Calculations on 6-atom Re nanocluster on ML h-BN (lowest-energy flat-lying configuration) with r²SCAN+rVV10 (remark: the flat form isn't level) yield a shortest Re-Re distance within the cluster of 2.21 Å, a shortest distance to a surface N atom of 2.17 Å, a net Bader charge on the cluster of 0.56 e, a net Hirshfeld spin moment on the cluster of 1.8 μB and an adhesion energy against the free cluster frozen in this shape (positive if bound) of 1.86 eV.
Calculations on INT1 for aqueous HF2⁻/NH4⁺-mediated Si–Ge cleavage in SiH3–GeH3 (SiGe cluster model) (3 further explicit waters, etchant at 1 mol/L, its parts already together, associative path; at this point: adduct) with B3LYP-D4/C-PCM yield a Si-Ge distance (bond to the leaving group) of 2.539 Å, a Si-F distance (new bond) of 1.846 Å and an angle between the new bond and the bond to the leaving group of 178 degrees.
Calculations on substitutional Co on the Cu site at the coincidence-site-lattice interface between Al-terminated θ-CuAl2(001) and bilayer graphene (solute coverage of one atom per 1.08 nm², surface unit cells matched 3:20, relative rotation 15°, 3.5% and -0.4% strain on graphene) with RPBE+D4 (remark: the same calculation in r2SCAN missed its lab check; an idealized interface, with no sites tried inside the graphene; its dispersion energy is unsure; its electronic state is unsure) yield a Rice-Wang change in the work of separation per solute atom (negative if embrittling) (solute on the CuAl2 fracture surface) of -0.04 eV.
With HSE06 + transition-state theory with a kT/h prefactor, we obtain for a Ge3≡Ge• dangling bond near the HfO2/Ge(001) interface (0.6 Å into the Ge from interface 1, the upper (001) face of Ge against HfO2, total charge 0, reaction: Ge-H → H in one of that atom's back bonds) (remark: one path at one site in one model; the bonds that change differ from those named; the reactants have a lower arrangement; not checked against measurements) a log10 of the zero-point-corrected forward rate per second (at 125 °C) of 8.7 and a log10 of the zero-point-corrected forward rate per second (at 400 °C) of 10.7.
Calculations on the reaction Ru(acac)2(CO)2* → Ru(acac)(CO)2* + acac* on Ru(0001) precovered with 23.9 B per nm² (1.59 nm² cell, acac: acetylacetonate) with harmonic transition-state theory on optB88-vdW//rev-vdW-DF2 (remark: the same calculation in rev-vdW-DF2 missed its lab check on clean surfaces' barriers; the surface itself rearranges; the search may have missed a lower arrangement of the layer; only an estimate, as no saddle converged; may be too fast, as any rise to the separated fragments isn't counted) yield a log10 of the forward rate constant in s⁻¹ (200 °C) of -7.1, a log10 of the forward rate constant in s⁻¹ (300 °C) of -3.7, a log10 of the forward rate constant in s⁻¹ (400 °C) of -1.3 and a log10 of the reaction probability per collision from the gas (300 °C) of -7.0.
With r²SCAN+rVV10, we obtain for polar orthorhombic (Pca21) Hf0.5Zr0.5O2 with Si on 3.12% of the cation sites and Ce on 3.12% of the cation sites (no applied stress, one quasirandom Hf15Zr15SiCeO64 supercell, single-domain homogeneous reversal by way of the T phase (P4_2/nmc)) (remark: this method missed its lab check; the tetragonal structure is distorted; real films switch at far lower fields) an intrinsic coercive field from the path's steepest slope (forward) of 10.9 MV/cm and an intrinsic coercive field from the path's steepest slope (backward) of 9.0 MV/cm.
With r²SCAN+rVV10, we obtain for the band of the bend of OH bonded to three Al (the lower in wavenumber of 2 such; one mode per cell) at the reacting site after the step O-SiMe3* + Al2Me6 → O-Al2Me5* + SiMe4 (earlier: SiMe3(NMe2) binds at O-H and loses NMe2 as HNMe2) on hydroxylated α-Al2O3(0001), with 15.3 bridging OH per nm² (1.4 nm² cell) (remark: the product may have lower forms; less sure, as it couples to atoms that were held) a share of the named motion in the band of 79 %.
Calculations on the reaction Co(tmeda)(CH3)Cl* → Co(tmeda)Cl* + CH3* on Co(0001) (tmeda: tetramethylethylenediamine) with harmonic transition-state theory on optB88-vdW//rev-vdW-DF2 (remark: the same calculation in rev-vdW-DF2 missed its lab check on barriers; a pose with a barely broken bond is lower; only an estimate, as no saddle converged) yield a log10 of the backward rate constant in s⁻¹ (300 °C, per site at unit coverages) of 1.9.
With HSE06, we obtain for H interstitial in 3:1:2 (In:Sn:Zn) amorphous In-Sn-Zn oxide (simulation cell of 145 atoms, sample ID 6) (remark: a learned potential made the glass; not checked against measurements; the RPA puts such levels lower in energy) a transition level below conduction band (+1/-1, between each charge's most stable site, counting only the hydride at -1) of -1.16 eV and a transition level below conduction band (+1/-1, between each charge's most stable site) of -0.90 eV.
Calculations on the reaction Rh(acac)(CO)2* → Rh(CO)2* + acac* on Rh(211) precovered with 1.7 acac per nm² (1.78 nm² cell, acac: acetylacetonate) with harmonic transition-state theory on RPBE//rev-vdW-DF2 (remark: may be too fast, as any rise to the separated fragments isn't counted) yield a log10 of the forward rate constant in s⁻¹ (200 °C) of -7.3, a log10 of the forward rate constant in s⁻¹ (300 °C) of -3.9 and a log10 of the forward rate constant in s⁻¹ (400 °C) of -1.6.
With LDA on rescaled PBEsol geometries, we obtain for the open step along [11-2] on the (111) surface of cobalt disilicide (CaF2 structure, single-trilayer step on unreconstructed (597) vicinal, complete Si/Co/Si terraces of width 13.2 Å, next-to-lowest-energy PBEsol edge termination at the center of the chemical potential window, 5-coordinate Si as its least coordinated site, stoichiometry preserved) (remark: such dipoles came out smaller than the few measured ones) a step dipole moment per period (positive if it lowers the work function) of 0.362 D.
Calculations on the gas-phase dissociation CoCp(CO)(py)⁻ → CoCp(CO)⁻ + pyridine (py: pyridine) with ωB97M-V//ωB97X-D3(BJ) (remark: not checked against measurements; spin-contaminated) yield a dissociation energy at 0 K of 0.38 eV.
With r2SCAN, we obtain for the recoil ejection of Cl from the surface of rearranged form of bare β-Ga2O3(010), then modified (O replaced by 2 Cl: 2.9 per nm²) (momentum imparted along the outward normal to the topmost atom, Cl, held to the surface by 1 Cl-Ga bond, 1.37 nm² surface cell at 0 K) a length of its Cl-Ga bond to the surface (before the kick) of 2.09 Å, a Bader charge of the kicked Cl (before the kick) of -0.51 e and a mean Bader charge of the Ga bonded to it (before the kick) of 1.74 e.
Calculations on dissociation of adsorbed cyclo[CH(SiH3)CHCHCHCH] into adsorbed Cp and adsorbed SiH3 on Ni/Si-terminated NiSi(010), with axes b < a < c with harmonic transition-state theory on r²SCAN+rVV10//rev-vdW-DF2 (remark: the same calculation in rev-vdW-DF2 missed its lab check on barriers; a pose with a barely broken bond is lower) yield a log10 of the backward rate constant in s⁻¹ (300 °C, per site at unit coverages) of 0.4.
With rev-vdW-DF2, we obtain for the CH2* → CH* + H* step on a η2-CuAl(001) slab with Al/Cu termination, Miller indices referred to axes b < c < a a C-H distance in the transition state (breaking bond) of 1.79 Å, a magnitude of the transition state's imaginary frequency (rigid slab) of 848 cm-1, a net Bader charge on the adsorbate in the transition state of -1.58 e and a zero-point correction to the forward barrier of -0.15 eV.
Calculations on Ti60Si15N25 with an amorphous structure (liquid-quenched) with r²SCAN on PBEsol geometries (remark: a learned potential made the glass) yield a density of states at the Fermi level of 0.59 states/(eV atom).
With HISS, we obtain for a Ge-centred dangling bond with Si₂Ge back-bonds near the SiO2/Si0.5Ge0.5(001) interface with Si0.5Ge0.5 at its own relaxed lattice constant (0.5 Å into the Si0.5Ge0.5 from interface 2, total charge 0, reaction: Ge• + HCl → Ge-Cl + H) (remark: one path at one site in one model; a route with other bond changes is lower; the released atom ends up bonded, not free; not checked against measurements) an energy of the transition state relative to the neutral dangling bond alone and HCl in the gas of 1.57 eV.
Calculations on the band of the O-H stretch of hydrogen-bonded OH bonded to Al, Ga and In (one mode per cell) at the reacting site after the step O-H* + O-AlMe2* → (O)2AlMe* + CH4 (earlier: AlMe3 monomer binds at O-H and loses Me as CH4) on amorphous InGaZnO4 surface with 6.9 OH groups per nm² (cell area 1.2 nm²) with r²SCAN+rVV10 (remark: one small patch, and a learned potential made the glass; noisy force constants; the product may have lower forms) yield a Cartesian force constant between the bond's two atoms (along the bond) of 35.2 eV/Å².
With r²SCAN ΔSCF, we obtain for the O atom (of those within 4 Å) whose 1s level changes most at an O vacancy (charge 0) in amorphous In-Ga-Zn oxide (In:Ga:Zn = 3:2:1) (remark: not checked against measurements; a learned potential made the glass; some sites may ionize in a larger cell; some sites aren't minima in HSE06; some sites include a lasting rearrangement of the glass) a core-level O 1s binding-energy shift (relative to its element's mean in the defect-free film, mean over the 7 sites where it's bonded to 1 In, 1 Ga and 1 Zn) of -0.12 eV.
Calculations on 14.9 HF nm⁻² on initially bare 4H-SiC(11-20) (1.07 nm² surface cell) with r²SCAN+rVV10 (remark: a rebuilt layer, which a real surface needn't reach; from a provisional projection) yield a mean F-Si ICOHP (added F bonded to 1 Si) of -8.67 eV and a mean F-Si bond order ICOBI (added F bonded to 1 Si) of 0.66.
With harmonic transition-state theory on rev-vdW-DF2, we obtain for HCOOH(ads) → HCOO(ads) + H(ads) on Mo(110) at an I precoverage of 5.3 nm⁻² (surface cell area 1.12 nm²) (remark: this method missed its lab check on clean surfaces' barriers; the layer rearranges into a higher form than its reference, and a lower one may exist) a log10 of the forward rate constant in s⁻¹ (200 °C) of 12.2, a log10 of the forward rate constant in s⁻¹ (300 °C) of 12.6, a log10 of the forward rate constant in s⁻¹ (400 °C) of 12.8 and a log10 of the backward rate constant in s⁻¹ (300 °C, per site at unit coverages) of 1.6.
With r²SCAN-D4/SMD//B3LYP-D4, we obtain for the Si-O bond-breaking step in the wet etch of Si(CH3)(OH)2-OSi(OH)3 (cluster model of an organosilicate low-k dielectric) by aqueous OH⁻ with N(CH3)4⁺ (3 additional explicit water molecules, 1 M preassociated etchant, associative pathway) (remark: this method missed its lab check) a Gibbs energy barrier at 25 °C (largest rise from the reactants or any minimum reached first) of 74.1 kJ/mol and a log10 of the Eyring rate per bond in s⁻¹ (25 °C, 1 mol/L of preassociated etchant) of -0.2.
With r²SCAN+rVV10//rev-vdW-DF2, we obtain for the conversion of adsorbed CH2CC(O)O and adsorbed oxygen into adsorbed CHCC(O)O and adsorbed OH on Ir(100) (remark: not checked against measurements) a reaction energy (each species adsorbed separately) of -0.23 eV.
With r²SCAN+rVV10//rev-vdW-DF2, we obtain for surface-bound CH2CHNH2 on aluminum-terminated Ni2Al3(10-11) (remark: the same calculation in rev-vdW-DF2 missed its lab check) an adsorption energy (negative if bound) of -2.48 eV and a formation energy (against CH4(g), NH3(g) and H2(g)) of 0.65 eV.
With ωB97X-D3(BJ), we obtain for the gas-phase protolysis Ta(CH3O)5 + N2H4 → Ta(NH2NH)(CH3O)4 + CH3OH a Ta-N distance (new bond in the first product) of 2.01 Å, a Ta-N Mayer bond order (new bond in the first product) of 1.37, a Hirshfeld charge on the Ta in the first product of 0.79 e, a H-O distance (new bond in the second product) of 0.96 Å and a H-O Mayer bond order (new bond in the second product) of 0.98.
With transition-state theory with Eckart tunneling on ωB97M-V//ωB97X-D3(BJ), we obtain for the gas-phase proton-transfer reaction Ta(CH3)3ClF + HF → Ta(CH3)3F2 + HCl (remark: this method missed its lab check on rates) a log10 of the reaction probability per collision (100 °C, high-pressure limit) of -7.4, a log10 of the reaction probability per collision (200 °C, high-pressure limit) of -6.8, a log10 of the reaction probability per collision (300 °C, high-pressure limit) of -6.3 and a log10 of the reaction probability per collision (400 °C, high-pressure limit) of -6.0.
With HSE06-D3(BJ)//r²SCAN+rVV10 with a ωB97M-V cluster correction, we obtain for the reaction N-H* + N-Ti(NMe2)3* → (N)2Ti(NMe2)2* + HNMe2 (later ligand exchange; following N-H* + Ti(NMe2)4 → N-Ti(NMe2)3* + HNMe2; the grafted Ti is bonded to one NH of the surface) on β-Si3N4(0001) with 6.0 NH2 and 6.0 NH per nm² (1.50 nm² cell) (remark: r2SCAN+rVV10 missed its lab check on barriers; may be largely strain) an activation barrier of 1.29 eV and a reverse barrier (from the adsorbed products) of 1.12 eV.
Calculations on the (La_Hf–Ta_Hf) defect complex in polar orthorhombic hafnium oxide (#29) (charge +1, spin 1/2, about C1 symmetry, nucleus: Ta with 7 O at 1.93 to 2.24 Å, part of the defect, 5.1 Å from the atom with the most spin) with HSE06 (remark: transition-metal guests' couplings missed their lab check; a lower, rearranged state exists; the PAW potential made test molecules' isotropic parts too large; the electron may be partly the host's own; the isotropic part lacks core polarization; in a test radical the isotropic part was over 25% off the all-electron value) yield a principal ¹⁸¹Ta hyperfine value (smallest in size) of -0.79 MHz, a principal ¹⁸¹Ta hyperfine value (middle in size) of -1.16 MHz and a principal ¹⁸¹Ta hyperfine value (largest in size) of -1.24 MHz.
With r²SCAN-D4/SMD//B3LYP-D4, we obtain for the oxidation of the Ge–Si bond in SiGe (modeled as a Ge(OH)3-SiH3 cluster) by H2O2 together with F⁻ in aqueous solution (3 additional explicit water molecules, 1 M preassociated etchant, stepwise oxidation) (remark: this method missed its lab check) a Gibbs energy of the reactant complex relative to the separated reactants (25 °C) of 1.6 kJ/mol, a Gibbs energy of the first transition state relative to the separated reactants (Si-F forms, 25 °C) of 37.5 kJ/mol, a Gibbs energy of the first intermediate relative to the separated reactants (with the bond whole, 25 °C) of 13.6 kJ/mol, a Gibbs energy of the second transition state relative to the separated reactants (Ge-Si breaks, 25 °C) of 26.3 kJ/mol, a Gibbs energy of the second intermediate relative to the separated reactants (with the bond broken and nothing in its place, 25 °C) of -13.5 kJ/mol and a Gibbs energy of the third transition state relative to the separated reactants (Si-O forms and H transfer, 25 °C) of -6.0 kJ/mol.
With r2SCAN, we obtain for a Zn atom (bonded to 4 O; to 3 O without the defect; 3.81 Å from the defect) at an O vacancy (charge 0; the missing O was bonded to 2 Ga and 1 Zn; nearest metals Ga at 1.5 Å, Ga at 1.6 Å, Zn at 3.3 Å, Ga at 3.3 Å and Ga at 3.5 Å) in amorphous gallium zinc oxide with an atomic Ga:Zn ratio of 2:1 (remark: not checked against measurements; a learned potential made the glass; with the core hole its sign may differ) an initial-state Zn 1s binding-energy shift (relative to its element's mean in the defect-free film) of 0.05 eV and an initial-state Zn 1s binding-energy shift (relative to the same atom without the defect) of -0.29 eV.
Calculations on an ordered monolayer of the carboxylic acid C7HF5O2 (R-COOH → RCOO* + ½ H2, R = pentafluorophenyl) on bare (110)-oriented NiAl surface with BEEF-vdW on rev-vdW-DF2 geometries (remark: this kind of calculation missed its lab check) yield a packing density with the lowest energy per molecule (out of 2.89, 3.46 and 4.33) of 3.46 molecules/nm².
With r²SCAN+rVV10, we obtain for the etch step (*O)3SiF + HCl(g) + NH3(g) → (*O)2SiClF + *OH + NH3(g) (HCl breaking the Si-O back bond, with NH3 as the proton's relay) on amorphous SiO2 surface with a coverage of 4.1 OH/nm² (1.45 nm² slab cell, reaction at the Si with starting bonds of 1.58 Å to F and 1.60, 1.61 and 1.63 Å to O, of which the 1.63 Å one is cleaved) (remark: a proton is already shared or passed in the adsorbed state; one patch of a glass that a learned potential made; one site of one small amorphous model; the reference surface relaxed to a lower form; the saddle covers only a later part of the step; the surface is metastable, as it has a lower form) a zero-point correction to the activation barrier (from the adsorbed state) of -0.12 eV.